{"formula": "Ni2AuSn4", "sg": "R-3m", "case": "vanadium substitutional on Sn (10-fold site), on 1 of 16 sublattice sites", "xc": "DFT (PBEsol)", "near-Fermi-level density of states (DOS, window half-width ≈ 0.4 eV) [states/eV per atom]": 0.436, "spin polarisation of the electronic states near the Fermi level [%]": 6.46, "total magnetic moment per cell [Bohr magnetons]": 0.736, "max. atomic spin moment m_s [Bohr magnetons]": 0.712}
{"formula": "AgCuZn2", "sg": "I-4m2", "xc": "HISS", "near-Fermi-level density of states (DOS, window half-width ≈ 0.4 eV) [states/eV per atom]": 0.179}
{"formula": "SrMgZn", "sg": "P-6m2", "case": "Cu substitutional on Zn, on 1 of 12 sublattice sites", "xc": "r2SCAN+D3(BJ)", "near-Fermi-level density of states (DOS, window half-width ≈ 0.4 eV) [states/eV per atom]": 0.700}
{"formula": "Zr2CuAs4", "sg": "P-4m2", "xc": "vdW-DF3-opt1", "near-Fermi-level density of states (DOS, window half-width ≈ 0.4 eV) [states/eV per atom]": 0.276}
{"formula": "SnGeSi3", "sg": "C2/m", "case": "neutral Sn vacancy, 30-atom cell", "xc": "hybrid DFT (HSE06)", "near-Fermi-level density of states (DOS, window half-width ≈ 0.4 eV) [states/eV per atom]": 0.150}
{"formula": "Ni5GaAs", "sg": "P4/mmm", "case": "Co substitutional on As, on 1 of 4 sublattice sites", "xc": "hybrid DFT (HSE06)", "near-Fermi-level density of states (DOS, window half-width ≈ 0.4 eV) [states/eV per atom]": 0.320, "spin polarisation of the electronic states near the Fermi level [%]": -12.38, "total magnetic moment per cell [Bohr magnetons]": 8.546, "max. atomic spin moment m_s [Bohr magnetons]": 2.214}
{"formula": "Sc2HfN3", "sg": "P-3m1", "case": "P substitutional on N (next to 3 Hf and 3 Sc), on 1 of 12 sublattice sites", "xc": "OFR2", "near-Fermi-level density of states (DOS, window half-width ≈ 0.4 eV) [states/eV per atom]": 0.188}
{"formula": "Li2CaAg2As2", "sg": "R-3m", "case": "neutral As-on-Ag antisite defect, 28-atom simulation cell", "xc": "DFT (PBEsol)", "near-Fermi-level density of states (DOS, window half-width ≈ 0.4 eV) [states/eV per atom]": 0.140}
{"formula": "Ta2CS2", "case": "Nb substitutional on Ta in a sheet, on 1 of 14 sublattice sites", "xc": "rev-vdW-DF2", "near-Fermi-level density of states (DOS, window half-width ≈ 0.4 eV) [states/eV per atom]": 0.272}
{"formula": "AuGa", "sg": "Pnma", "case": "Pb substitutional on Ga, on 1 of 16 sublattice sites", "xc": "DFT (r2SCAN)", "near-Fermi-level density of states (DOS, window half-width ≈ 0.4 eV) [states/eV per atom]": 0.271}
{"formula": "Ca3Mg4Ge4", "sg": "C2/m", "case": "Al substitutional on Ge (6-fold site), on 1 of 12 sublattice sites", "xc": "optB88-vdW", "near-Fermi-level density of states (DOS, window half-width ≈ 0.4 eV) [states/eV per atom]": 0.206}
{"formula": "TiMo5PtAl", "sg": "Pmm2", "case": "neutral Pt-site vacancy, 32-atom simulation cell", "xc": "r2SCAN+D3(BJ)-ATM", "near-Fermi-level density of states (DOS, window half-width ≈ 0.4 eV) [states/eV per atom]": 0.887}
{"formula": "Hf3MoC2Si2", "sg": "P3m1", "case": "neutral Mo-on-Hf antisite defect (site 3 of 3), 32-atom simulation cell", "xc": "SOGGA", "near-Fermi-level density of states (DOS, window half-width ≈ 0.4 eV) [states/eV per atom]": 0.354}
{"formula": "HfPt6Ag", "sg": "P4/mmm", "case": "neutral Hf-site vacancy, 32-atom simulation cell", "xc": "DFT (r2SCAN)", "near-Fermi-level density of states (DOS, window half-width ≈ 0.4 eV) [states/eV per atom]": 0.820}
{"formula": "In3PAs2", "sg": "P-3m1", "xc": "HISS", "near-Fermi-level density of states (DOS, window half-width ≈ 0.4 eV) [states/eV per atom]": 0.372}
{"formula": "AgCu3In", "sg": "P-1", "case": "neutral In-on-Cu antisite defect (site 4 of 4), 30-atom simulation cell", "xc": "r2SCAN+SOC", "near-Fermi-level density of states (DOS, window half-width ≈ 0.4 eV) [states/eV per atom]": 0.288}
{"formula": "CrPd5Te", "sg": "P4/mmm", "case": "neutral Pd-on-Te antisite, 28-atom cell", "xc": "vdW-DF-cx", "remark": "not the ground state", "near-Fermi-level density of states (DOS, window half-width ≈ 0.4 eV) [states/eV per atom]": 0.925, "spin polarisation of the electronic states near the Fermi level [%]": 53.88, "total magnetic moment per cell [Bohr magnetons]": 12.08, "max. atomic spin moment m_s [Bohr magnetons]": 3.089}
{"formula": "Mg3Sc2Ru", "sg": "P4/mmm", "case": "Li substituting for Mg (next to 12 Mg), 1 in 27", "xc": "DFT (PBEsol)", "near-Fermi-level density of states (DOS, window half-width ≈ 0.4 eV) [states/eV per atom]": 0.471}
{"formula": "CaYPd4In2", "sg": "P-6m2", "case": "W substitutional on Ca, on 1 of 4 sublattice sites", "xc": "hybrid DFT (HSE06)", "near-Fermi-level density of states (DOS, window half-width ≈ 0.4 eV) [states/eV per atom]": 0.443}
{"formula": "YRuGa", "sg": "P-6m2", "case": "neutral Y vacancy, 36-atom cell", "xc": "SOGGA", "near-Fermi-level density of states (DOS, window half-width ≈ 0.4 eV) [states/eV per atom]": 0.646}
{"formula": "Y3CuAl3Si2", "sg": "P31m", "case": "Ga substitutional on Al, on 1 of 9 sublattice sites", "xc": "r2SCAN+SOC", "near-Fermi-level density of states (DOS, window half-width ≈ 0.4 eV) [states/eV per atom]": 0.385}
{"formula": "MgRh2", "sg": "Fd-3m", "case": "Pb substitutional on Mg, 25% Pb substitution", "xc": "DFT (PBEsol)", "near-Fermi-level density of states (DOS, window half-width ≈ 0.4 eV) [states/eV per atom]": 0.894}
{"formula": "Ta3V8Au", "sg": "P3m1", "case": "neutral Ta-site vacancy (next to 4 Ta and 12 V), 36-atom simulation cell", "xc": "DFT (r2SCAN)", "near-Fermi-level density of states (DOS, window half-width ≈ 0.4 eV) [states/eV per atom]": 1.081}
{"formula": "Y2CoZn", "sg": "Fm-3m", "case": "neutral Zn-on-Y antisite defect, 32-atom simulation cell", "xc": "LDA (VWN)", "near-Fermi-level density of states (DOS, window half-width ≈ 0.4 eV) [states/eV per atom]": 0.806, "total magnetic moment per cell [Bohr magnetons]": 0.000, "max. atomic spin moment m_s [Bohr magnetons]": 0.000}
{"formula": "Nb2Fe3Co", "sg": "R-3m", "xc": "HISS", "remark": "doubtful: the cell isn't fully relaxed", "near-Fermi-level density of states (DOS, window half-width ≈ 0.4 eV) [states/eV per atom]": 0.469, "spin polarisation of the electronic states near the Fermi level [%]": 38.35, "max. atomic spin moment m_s [Bohr magnetons]": 3.370}
{"formula": "AlB3P2As2", "sg": "P3m1", "case": "Se substitutional on P (site 1 of 2), on 1 of 8 sublattice sites", "xc": "DFT (LDA)", "near-Fermi-level density of states (DOS, window half-width ≈ 0.4 eV) [states/eV per atom]": 0.170}
{"formula": "Sc4As3S", "sg": "Cmmm", "case": "Lu substitutional on Sc (next to 4 As and 2 S), on 1 of 16 sublattice sites", "xc": "DFT (r2SCAN)", "near-Fermi-level density of states (DOS, window half-width ≈ 0.4 eV) [states/eV per atom]": 0.250}
{"formula": "In2BSb3", "sg": "I-4m2", "case": "Se substitutional on Sb (next to 2 B), on 1 of 15 sublattice sites", "xc": "DFT (PBEsol)", "remark": "doubtful: a missing or small moment may come from starting with too little spin, or none", "near-Fermi-level density of states (DOS, window half-width ≈ 0.4 eV) [states/eV per atom]": 0.175}
{"formula": "Mg2RhGa", "sg": "P63/mmc", "case": "Si substitutional on Ga, on 1 of 8 sublattice sites", "xc": "r2SCAN+SOC", "near-Fermi-level density of states (DOS, window half-width ≈ 0.4 eV) [states/eV per atom]": 0.479}
{"formula": "SrCa5Sn10", "sg": "Amm2", "xc": "LAK", "near-Fermi-level density of states (DOS, window half-width ≈ 0.4 eV) [states/eV per atom]": 0.357}
{"formula": "La2Zn4SnGe3", "sg": "P-4m2", "case": "neutral Sn-on-Ge antisite defect (4-fold site), 30-atom simulation cell", "xc": "AM05", "near-Fermi-level density of states (DOS, window half-width ≈ 0.4 eV) [states/eV per atom]": 0.410}
{"formula": "Ag7Cu2", "sg": "C2/m", "case": "neutral Ag self-interstitial, 36-atom simulation cell", "xc": "BEEF-vdW", "near-Fermi-level density of states (DOS, window half-width ≈ 0.4 eV) [states/eV per atom]": 0.248}